## bare W(110) surface, one impact of a neutral 50 eV Ar atom, incident 30° off normal, on a line 0.55 Å from W at the top and 0.63 Å from W 2.1 Å below the top, slab at 0 K, depth measured down from the highest host atom, negative above it
r2SCAN molecular dynamics results
remark: one trajectory, not a mean
nearest-neighbor distance of the projectile at t = 0.8 fs: 4.31 Å
nearest-neighbor distance of the projectile at t = 5 fs: 3.88 Å
nearest-neighbor distance of the projectile at t = 9.2 fs: 3.35 Å
nearest-neighbor distance of the projectile at t = 13.4 fs: 2.71 Å
nearest-neighbor distance of the projectile at t = 17.6 fs: 2.08 Å
nearest-neighbor distance of the projectile at t = 22.2 fs: 1.50 Å

## In-Zn-O in the amorphous phase (In:Zn at. ratio 5:1), O atom (bonded to 2 In and 1 Zn; 3.44 Å from the defect) at interstitial H (charge -1; as a hydroxyl; nearest metals Zn at 2.2 Å, In at 2.4 Å, In at 2.5 Å, In at 2.7 Å and In at 3.1 Å)
r2SCAN results
remark: not checked against measurements; a learned potential made the glass; the structure isn't a minimum in HSE06; it may ionize in a larger cell; metals trap two of the electrons, and in HSE06 such forms are almost never as stable as charge +1; includes a lasting rearrangement of the glass; without the cell's charged background, about 0.2 eV higher per unit of positive charge; with the core hole its sign may differ
initial-state oxygen 1s core-electron binding energy minus its mean value in the film without defects: -0.44 eV
initial-state contribution to the O 1s binding energy shift, referenced to the same atom with no defect present: 0.28 eV

## FeF3(01-12) at its fivefold site, reaction Fe* + 3 F* + SiBr4(g) → Fe vacancy + FeF2Br(g) + SiFBr3(g) at a top Fe atom (originally bonded to 5 F), 1.33 nm² cell
rev-vdW-DF2//r2SCAN+rVV10 results
remark: r2SCAN+rVV10 missed its lab check on which materials etch
overall reaction energy, normalized per atom removed: 2.95 eV

## rutile SnO₂(110), hydroxylated with 4.7 terminal OH/nm² and 4.7 bridging OH/nm², reaction O-InCl2* + H2O → O-InCl(OH)* + HCl (co-reactant's ligand exchange; following O-H* + InCl3 → O-InCl2* + HCl; the grafted In is bonded to one O and one OH of the surface), 1.29 nm² simulation cell
rev-vdW-DF2//r2SCAN+rVV10 results
remark: r2SCAN+rVV10 missed its lab check on barriers; other bonds change too; sensitive to the slab's thickness
ΔE‡_overall, largest rise from any state to a subsequent one, desorption step included: 1.38 eV

## dangling bond on a Si atom bonded to three N, with F added, near the interface of Si₃N₄ on the polar orientations of GaN, a-Si₃N₄/GaN(0001̄) N-face, interface 2, 5.1 Å into the a-Si₃N₄
r2SCAN results
remark: one site in one model; the site was built around H, so may be tight; a lower structure may be missing; not checked against measurements
F binding energy, EF at the top of the GaN valence band, reference interstitial F 4.7 Å into amorphous Si₃N₄, positive when bound: 3.71 eV
F dissociation energy to an interstitial site 4.7 Å into a-Si₃N₄, midgap EF of GaN (positive if bound): 3.50 eV
Eb (>0 bound) vs. interstitial F at 4.7 Å in a-Si₃N₄, EF = E_CBM(GaN): 2.32 eV

## V_OH defect (one H inside an O vacancy) in a-In-W-Zn-O with In:W:Zn = 3:1:2
r2SCAN results
remark: a learned potential made the glass; not checked against measurements
σ(ΔE) over sites per H for vacancy filling from H₂(g), q_empty = 0, q_filled = +1, EF = E_CBM: 0.29 eV
σ(ΔE) over sites per H for vacancy filling from H₂(g), q_empty = +2, q_filled = +1, EF = E_CBM: 0.54 eV

## SnO₂ (P42/mnm) at a substitutional Pb doping level of 5.7×10²⁰/cm³ (2.08% of Sn positions), periodic dopants in charge state q = 0, undoped lattice parameters from r2SCAN, w/o SOC
TASK on r2SCAN geometries results
remark: not checked against measurements
free-carrier-to-dopant ratio n_free/N_dop (carriers in host bands): 0.00

## Ge(100)-(2×1), with one OH and one H on each dimer, and every OH on the same side of the row, etch step (*Ge)2(*GeH)Ge(OH) + HBr(g) → (*Ge)(*GeH)GeBr(OH) + *GeH (HBr breaking the Ge-Ge back bond), at the Ge that starts bonded to O at 1.80, Ge at 2.44, Ge at 2.45 and Ge at 2.52 Å, whose 2.44 Å bond breaks, 1.28 nm² cell
HSE06-D3(BJ)//r2SCAN+rVV10 results
remark: its k-points omit Γ, so the gap may be too wide
calculated band gap of the thin slab before the reaction step, including surface states: 1.77 eV
vacuum-referenced highest occupied eigenvalue of the slab prior to the step: -5.32 eV
E_LUMO − E_vac of the slab before reaction: -3.55 eV
calculated electronic gap of the thin product slab (surface states included, no gas-phase products present): 1.79 eV
highest occupied eigenvalue of the reacted slab, referenced to the vacuum level, with no gas-phase products present: -5.64 eV
vacuum-referenced energy of the slab's lowest unoccupied state after reaction and desorption of any volatile product: -3.84 eV

## pristine Ta(110), N atom (bonded to 2 C and Si, and to Ta of the surface) of intact adsorbed SiMe3(NMe2), surface coverage 0.81 nm⁻²
r2SCAN ΔSCF on r2SCAN+rVV10 geometries results
remark: not checked against measurements
core-level N 1s binding-energy shift (relative to N bonded to 2 C and Si in gaseous SiMe3(NMe2), after adding the adsorbate-free surface's work function): 0.87 eV
initial-state term of the nitrogen 1s core-level shift (CLS) after adding the adsorbate-free surface's work function, taking nitrogen bonded to 2 C and Si in an isolated (CH₃)₃SiN(CH₃)₂ molecule as zero: 3.25 eV
final-state contribution to the N 1s core-level shift relative to N bonded to 2 C and Si in gas-phase SiMe3(NMe2) (work function of the adsorbate-free surface added): -2.38 eV

## GaN(0001) with 75% of the surface Ga atoms terminated by NH₂ and 25% by NH₃, after adsorption of 1.9 HF/nm², in-plane supercell area: 1.05 nm2
r2SCAN+rVV10 results
remark: from a provisional projection; the polar slab has an unscreened field
average F–Ga ICOHP of added F bonded to 1 Ga: -6.04 eV
mean F-Ga bond order (ICOBI) for added F bonded to 1 Ga: 0.52

## the reaction AlH(iPr-amd)* → Al(iPr-amd)* + H* on Al-terminated NiAl(100), iPr-amd: N,N'-diisopropylacetamidinate
r2SCAN+rVV10//rev-vdW-DF2 results
remark: this method puts whole depositions too far uphill
ΔE of reaction with adsorbates at infinite separation: 0.04 eV

## the reaction AlH3(N(CH3)3)* → AlH2(N(CH3)3)* + H* on Al-terminated Al3Ti(110) precovered with 3.6 N(CH3)2 per nm², 1.4 nm² cell
r2SCAN+rVV10//rev-vdW-DF2 results
remark: the same calculation in rev-vdW-DF2 missed its lab check on clean surfaces' barriers; an adsorbed state may be short-lived; it may split as it lands; the layer rearranges into a higher form than its reference, and a lower one may exist
intrinsic activation energy of the surface step, from the adsorbed reactant: 0.26 eV

## amorphous 3:2:1 indium-gallium-zinc oxide, O atom (bonded to 2 In, 1 Ga and 1 Zn; 3.76 Å from the defect) at interstitial H (charge -1; as a hydroxyl; nearest metals Ga at 2.4 Å, In at 2.7 Å, Ga at 2.8 Å, Ga at 3.0 Å and Ga at 3.0 Å)
HSE06 on r2SCAN geometries results
remark: such values missed their lab check; a learned potential made the glass; metals trap two of the electrons, and in HSE06 such forms are almost never as stable as charge +1
¹⁷O quadrupole coupling constant (C_Q): 2.84 MHz

## amorphous SiO2 of ordinary density, built by bond switching, reaction Si-O + HBr → Si-Br + H-O of one molecule with one Si-O bond, at one 1.64 Å bond picked for a low transition state, with the attacked Si bonded to 4 O, and the leaving O to 2 Si at an angle of 113° to the bond
PBE0-D3(BJ) on r2SCAN+rVV10 geometries results
remark: the glass is a bond-switching model
calculated Γ-point band gap of the cell before the molecule is introduced: 8.31 eV
calculated Γ-point electronic gap of the cell in the initial state (molecule in place, not yet reacted): 7.09 eV
calculated zone-center band gap of the reacted supercell: 7.61 eV

## CH₃NC(CH₃)NCH₂ adsorbed on the (101̄1) facet of Ni₂Al₃ with Al as the terminating layer
detailed balance with unit sticking on r2SCAN+rVV10//rev-vdW-DF2 results
remark: the same calculation in rev-vdW-DF2 missed its lab check on binding energies
log10 of the desorption rate constant in s⁻¹ at 200 °C: -25.9
log10 of the desorption rate constant in s⁻¹ at 300 °C: -18.0
log10 of the desorption rate constant in s⁻¹ at 400 °C: -12.5

## antiparallel bilayer of GaSe-type AlSe on ZrS2 midway between AbC AccA and AbC BaaB stacking, stacking listed bottom to top, anions in uppercase, layers strained to a common in-plane lattice constant
HSE06-D3(BJ) on r2SCAN+rVV10 geometries results
remark: not checked against measurements; sensitive to the layer spacing, which this method didn't relax
energy relative to AbC AccA stacking: 26.01 meV per unit cell

## freestanding (111)-oriented ZrO₂ thin film 6 cation layers thick, cut from the ferroelectric orthorhombic Pca2_1 phase, P ∥ c, 1 × (OH⁻ at +P, H⁺ at −P), 2 Al_Zr + 1 V_O per 46 Å² cell, dopants in the +P surface cation layer
PBEsol on r2SCAN+rVV10 geometries results
remark: the same calculation in r2SCAN+rVV10 missed its lab check; includes a lasting rearrangement of the host
E(Al in the given layer) − E(Al at the film center): -0.727 eV per Al

## reaction Ir(CH2CHCHCH2)(Cp)* → Ir(cyclo[CCHCHCHCH])(CH2CHCHCH2)* + H* on Ir(211) precovered with 7.7 CO per nm², periodic surface cell of 1.82 square nanometres
rev-vdW-DF2 results
remark: this method missed its lab check on clean surfaces' barriers
intrinsic activation energy of the surface step, from the adsorbed reactant: 1.06 eV
transition-state level on the energy profile, with the gas-phase reactant as zero: -1.81 eV
transition-state energy relative to that on the clean surface, both referenced to the gas phase: 2.34 eV

## bimolecular gas-phase exchange InF₃ + In(CH₃)₃ → In(CH₃)F₂ + In(CH₃)₂F
ωB97X-D3(BJ) results
length of the first reactant's indium–fluorine bond undergoing reaction: 1.92 Å
Mayer bond order in reactant 1 of the In–F bond involved in the reaction: 0.91
first reactant's Hirshfeld charge on indium: 0.99 e
separation between the In and C atoms of the second reactant's reacting bond: 2.15 Å
Mayer bond index for the In-C bond that reacts in the second reactant: 1.03
Hirshfeld charge of the indium atom in the second reactant: 0.60 e

## bare Co(0001), C atom (in CH2O; bonded to 2 H and O, and to Co of the surface) of the adsorbed product of the step OMe* → H2C=O* + H* (earlier: OMe is adsorbed alone), coverage 1.19 per nm²
RPBE ΔSCF on r2SCAN+rVV10 geometries results
remark: not checked against measurements; the product may have lower forms
core-level C 1s binding-energy shift (relative to C bonded to 3 H and O in gaseous MeOH, after adding the adsorbate-free surface's work function): -3.06 eV

## polar orthorhombic HfO₂ (Pca2₁), substitutional Lu on the Hf site, charge +1, spin 1, about C1 symmetry, nucleus: Lu with 7 O at 2.13 to 2.39 Å, part of the defect, 2.35 Å from the atom with the most spin
HSE06 results
remark: a lower, rearranged state exists; the electron may be partly the host's own; the isotropic part lacks core polarization
smallest in absolute value of the three ¹⁷⁵Lu principal hyperfine couplings: 0.91 MHz
principal ¹⁷⁵Lu hyperfine value (middle in size): -8.39 MHz
principal ¹⁷⁵Lu hyperfine value (largest in size): -12.4 MHz

## In-Ga-O in the amorphous phase (In:Ga at. ratio 1:5), O atom (bonded to 3 Ga; 2.86 Å from the defect) at an O vacancy (charge +2; the missing O was bonded to 1 In and 2 Ga; nearest metals In at 2.3 Å, Ga at 2.5 Å, Ga at 2.9 Å, Ga at 3.1 Å and Ga at 3.3 Å)
r2SCAN results
remark: such values missed their lab check; a learned potential made the glass; includes a lasting rearrangement of the glass
¹⁷O quadrupole coupling constant (C_Q): 4.09 MHz
quadrupole asymmetry parameter η: 0.52

## amorphous Al₂O₃ film on amorphous InGa₃Zn₂O₈, O atom (bonded to 1 Al at 1.76 Å, 1 Zn at 2.00 Å and 1 In at 2.11 Å; 2.4 Å from the defect's centre; 1.8 Å into the amorphous InGa3Zn2O8 from the interface) at N on O's site with added H (charge +4; spin moment 2 μB; 0.4 Å into the amorphous InGa3Zn2O8 from the interface) in a stack
PBEsol ΔSCF on HSE06 geometries results
remark: atoms' shifts narrowly missed their lab check; one small model of the interface; includes a wider rearrangement of the stack; an unsure alignment
initial-state term of the O 1s XPS chemical shift, measured from the mean peak position within the amorphous InGa₃Zn₂O₈ layer of the model without the defect: -0.10 eV
final-state contribution to the O 1s core-level shift relative to the mean line inside defect-free amorphous InGa₃Zn₂O₈: 0.10 eV

## bare CoSi2(111), ending in a Si-Co-Si trilayer, Ti atom (bonded to 4 I, and to Co and 3 Si of the surface) of intact adsorbed TiI4, coverage 0.91 per nm²
r2SCAN ΔSCF on r2SCAN+rVV10 geometries results
remark: its lab check passed, but had no case like this; partly dissociated, with a bond stretched by over 18%; its calibration, in a metal, may not carry over; at best metastable, as a reacted form is lower; less sure for a transition metal in a compound
Ti 2p3/2 BE (vs. EF, one-point calibration to experiment): 454.82 eV

## cubic Y2O3 (Ia-3), Co on Y's site, on the Y site with 6 O neighbours at a mean 2.28 Å, net spin 5 μB at charge +3 and 6 μB at charge +2
r2SCAN results
remark: the same atoms are lower as another defect; may be a broken-symmetry spin state; the spin is unsure; one charge would lose its carrier to a band; the host also self-traps holes; such energies were too low in their lab check
vertical absorption energy for exciting a valence band electron to the defect at charge +3: 0.42 eV

## the gas-phase reaction MoOCl4 + SiF(OH)(OSiH3)2 → Mo(OSiF(OSiH3)2)(OH)Cl4, second reactant: a molecular model of a silanol beside a fluoride; surface modeled: silica
ωB97X-D3(BJ) results
hydrogen–oxygen distance across the broken bond in the product: 4.12 Å

## rutile TiO₂, Ti vacancy, total spin moment of 1 μB in the -1 charge state and 0 μB in the -2 charge state, with a metastable structure in the -2 charge state
r2SCAN results
remark: one charge is never the lowest (negative U); depends on the cell's size; such barriers missed their lab check, and real ones can be far lower
electron capture barrier Eb (classical, CCD, initial charge state q = -1): 0.00 eV

## rocksalt PbSe (Fm3̄m), substitutional Gd on the Pb site
DD-RSH-CAM + a hydrogenic model with r2SCAN's band mass results
remark: spin-orbit coupling matters here, and is left out; this method missed its lab check; 4f levels left out
(+/0) level relative to the valence band maximum: 0.54 eV
(+/0) level's depth below the conduction band minimum: 0.00 eV

## HF₂⁻-mediated Ge–Si bond scission in the SiGe model cluster Ge(SiH₃)(OH)F-SiH₃ in water, microsolvated by 3 extra waters, 1 mol/L etchant, associative route
ωB97M-V/SMD//B3LYP-D4 results
remark: this method missed its lab check; ωB97M-V's barriers for Ge and SiGe are far above those from measured etch rates
ΔG‡ component at 25 °C from the electronic energy in vacuum: 30.0 kJ/mol
implicit-solvent correction to the activation free energy at 25 °C: 70.6 kJ/mol
zero-point vibrational energy (ZPVE) contribution to the Gibbs energy of activation at 25 °C: -9.7 kJ/mol
thermal contribution to the activation enthalpy (excluding zero-point energy) at 25 °C: 0.7 kJ/mol
entropic contribution (−TΔS‡) to the Gibbs free energy of activation at 25 °C: 51.8 kJ/mol

## GaAs (F4̄3m), P replacing As at a full screw dislocation, Burgers vector 1/2⟨110⟩, line along ⟨110⟩, core structure: glide set, reconstructed with a double period, one defect per 16.0 Å of line
r2SCAN results
dNN(P) at the dislocation core, q = 0: 2.34 Å
Loewdin partial charge of the phosphorus atom at the dislocation core, for overall defect charge 0: -0.08 e
distance of the lowest-energy site from the dislocation core centre, charge state 0: 4.1 Å
ΔV/V (Voronoi) of its most favorable site in the clean core (q = 0): -3.6 %

## CH₂CH(a) → CH₂(a) + CH(a), HfN(100), Hf/N termination
harmonic transition-state theory on rev-vdW-DF2 results
remark: this method missed its lab check on barriers
log10 of the forward rate coefficient in s⁻¹ at 200 °C: -8.0
log10 of the forward rate coefficient in s⁻¹ at 300 °C: -4.3
log10 of the forward rate coefficient in s⁻¹ at 400 °C: -1.7
log10(k_rev/s⁻¹) at 300 °C, per site at unit coverages: 5.6

## aqueous conversion of [Fe(C5H11NO2S)(OH)(H2O)4]²⁺ (octahedral, sextet, ligand bound by 1 carboxyl O, protonated at amine N) to [Fe(C5H10NO2S)(H2O)4]²⁺ (pentagonal bipyramidal, sextet, ligand bound by 1 amine N, 1 carboxyl O and 1 thioether S), balanced by liquid water; ligand, in any protonation state: L-methioninate
LC-ωPBE-D3(BJ)/SMD//B3LYP-D4 with no outer waters results
remark: not checked against measurements
ΔG°(25 °C): 14.9 kJ/mol